[r2SCAN meta-GGA] Tb2Mg3Ni2 (Cmmm), (061) surface, ISPIN = 1: surface energy = 1.0 J/m²